Calculated properties

Q: What does PET-OMAD-S (machine-learned potential) give for Au₅La (P4/mmm)?
A: The formation energy from the elements is -0.3 eV atom⁻¹.

Task: estimate the N12 result for Al₂ZnPtY (I4mm).
Answer: formation energy from the elements -0.7 eV atom⁻¹

Q: What does PET-OMat-S (machine-learned potential) give for Ag₃Nb (P4/nmm)?
A: The formation energy from the elements is 0.1 eV atom⁻¹.

Q: What does DFT-HSE06 give for ordered Cs₀.₂₅Rb₀.₅K₀.₂₅I (Cmmm)?
A: The formation energy from the elements is -1.7 eV atom⁻¹.

Q: What does PET-MAD-S 1.6 (machine-learned potential) give for ordered In₀.₄Ga₀.₂Al₀.₄N (R3m)?
A: The formation energy from the elements is -0.7 eV atom⁻¹.

Q: What does MS1 give for MoMgO₄ (Cmcm) (remark: doubtful: it includes the strain energy of another functional's geometry)?
A: The formation energy from the elements is -2.4 eV atom⁻¹.
Experimentally, MoMgO4 (C2/m) has a formation enthalpy of -335.5 kcal/mol (298 K).

Q: What does DFT (LDA) give for BeHgZnS3 (P3m1)?
A: The formation energy from the elements is -0.7 eV atom⁻¹.

Q: What does DFT-r2SCAN give for Al₂Cd₄PNO₄ (Cm)?
A: The formation energy from the elements is -1.3 eV atom⁻¹.

Task: estimate the r2SCAN+D4 result for SrBaB₂O₅ (P1) (remark: doubtful: it includes the strain energy of another functional's geometry).
Answer: formation energy from the elements -3.0 eV atom⁻¹

Task: estimate the DFT-r2SCAN result for Al₂Ga₂BSb₅ (R3m).
Answer: formation energy from the elements 0.0 eV atom⁻¹

Q: What does RPA@r2SCAN give for SrGeN2 (I-42d)?
A: The formation energy from the elements is -0.7 eV atom⁻¹.

Task: estimate the r2SCAN+D3(BJ) result for SnHf₂N (R3m).
Answer: formation energy from the elements -1.1 eV atom⁻¹

Q: What does DFT-PBEsol give for V₄Ta₂N₃ (C2/m)?
A: The formation energy from the elements is -1.1 eV atom⁻¹.

Q: What does PBEsol+D3 give for Ga4AsSb3 (I-42m)?
A: The formation energy from the elements is -0.2 eV atom⁻¹.

Q: What does rev-vdW-DF2 give for Pb₃CdSSeTe₂ (Cm) (remark: doubtful: it includes the strain energy of another functional's geometry)?
A: The formation energy from the elements is -0.4 eV atom⁻¹.

Q: What does WC give for IrNbTaTi (F4̄3m)?
A: The formation energy from the elements is -0.5 eV atom⁻¹.

Q: What does PET-OMat-S (machine-learned potential) give for AlGa₄N₂As₃ (R3m)?
A: The formation energy from the elements is -0.2 eV atom⁻¹.

Task: estimate the mBEEF result for CdZnS2 (I-42d).
Answer: formation energy from the elements -0.8 eV atom⁻¹

Task: estimate the PBEsol+D3(BJ) result for Zn₄BeS₃Se₂ (R3m).
Answer: formation energy from the elements -0.8 eV atom⁻¹

Task: estimate the DFT-PBEsol result for SnSrRb₂S₄ (I4̄2m).
Answer: formation energy from the elements -1.2 eV atom⁻¹

Q: What does DFT-r2SCAN give for Ag5Al (P-62m)?
A: The formation energy from the elements is 0.0 eV atom⁻¹.

Task: estimate the SevenNet-0 (machine-learned potential) result for ZrLuF₆ (Fm3̄m).
Answer: formation energy from the elements -3.7 eV atom⁻¹

Q: What does MS-B86bl give for Ag₃SO₄F (P4̄3m)?
A: The formation energy from the elements is -0.7 eV atom⁻¹.

Q: What does DFT-PBEsol give for Nb₂Sr₂O₇ (Cmc2₁)?
A: The formation energy from the elements is -3.0 eV atom⁻¹.